{"compound": "the Σ3 (441)/(225)[1-10] asymmetric tilt grain boundary in bcc Ta", "method": "r²SCAN", "remark": "a lower structure may exist; may depend on the cell's size", "shortest distance between two tantalum atoms [Å]": 2.58}